CCSD(T)//ωB97X-D3(BJ) gives the dissociative attachment process e + GeH2I2 → I + GeH2I⁻ in the gas phase (remark: not checked against measurements) a thermochemical reaction threshold ΔE(0 K) of 0.14 eV.

B2GP-PLYP-D3(BJ)//ωB97X-D3(BJ) gives the gas-phase dissociative ionization e⁻ + GeMe3(OH) → GeMe3⁺ + OH + 2 e⁻ (remark: not checked against measurements) a thermochemical reaction threshold ΔE(0 K) of 10.82 eV.

B2GP-PLYP-D3(BJ)//ωB97X-D3(BJ) predicts that gas-phase negative ion formation via e⁻ + SnH3Br → SnH3 + Br⁻ (remark: not checked against measurements) has a thermochemical reaction threshold ΔE(0 K) of 0.17 eV.

B2GP-PLYP-D3(BJ)//ωB97X-D3(BJ) gives gas-phase negative ion formation via e⁻ + HCOOH → HOCO + H⁻ (parent molecule: formic acid) (remark: not checked against measurements) a thermochemical reaction threshold ΔE(0 K) of 3.65 eV.

PBE0-D3(BJ)//ωB97X-D3(BJ) gives the gas-phase dissociative ionization e⁻ + GeMe2(SiH3) → GeMe(SiH3)⁺ + CH3 + 2 e⁻ (remark: not checked against measurements) a thermochemical reaction threshold ΔE(0 K) of 9.92 eV.

r²SCAN-D4//ωB97X-D3(BJ) predicts that the gas-phase ion-pair formation e⁻ + CuCl(NH2) → CuCl⁺ + NH2⁻ + e⁻ (remark: not checked against measurements; the double hybrid and the other functionals disagree) has a thermochemical reaction threshold ΔE(0 K) of 12.11 eV.

PBE0-D3(BJ)//ωB97X-D3(BJ) gives the gas-phase dissociative ionization e⁻ + Ru(OMe)3 → Ru(OMe)2 + OCH3⁺ (rearranged) + 2 e⁻ (remark: not checked against measurements) a thermochemical reaction threshold ΔE(0 K) of 10.02 eV.

B2GP-PLYP-D3(BJ)//ωB97X-D3(BJ) gives the gas-phase EI fragmentation MnBr(CO)4 + e⁻ → [Mn(CO)4]⁺ + Br + 2e⁻ (remark: not checked against measurements; a ground state's spin is unsure) a thermochemical reaction threshold ΔE(0 K) of 11.23 eV.